Calculations on YAu4 in C2/m, no. 12 with r2SCAN+SOC (remark: doubtful: it includes the strain energy of another functional's geometry) yield a ΔHf of -0.63 eV/atom.